Computed values

## monoclinic Ga<sub>6</sub>Al<sub>2</sub>NP<sub>7</sub> (Pm), +1.6% biaxial strain in the (100) plane
RPBE results
calculated band gap: 0.84 eV

## tetragonal PbSrSn<sub>2</sub>O<sub>6</sub> (I-42m)
HSE06@PBE results
calculated smallest direct gap: 3.141 eV

## monoclinic Ni<sub>4</sub>Cd<sub>3</sub>Si<sub>3</sub> (Pm), +1.6% biaxial strain in the (100) plane
GGA-PBEsol results
lattice constant a: 5.379 Å
lattice constant b: 3.948 Å
lattice constant c: 6.927 Å
density: 7.409 g/cm³
mean distance to the nearest neighbour: 2.405 Å
shortest distance from Cd to its first shell of neighbours: 2.595 Å

## trigonal BAlN<sub>2</sub> (P3m1)
SevenNet-0 (machine-learned potential) results
formation energy: -1.01 eV per atom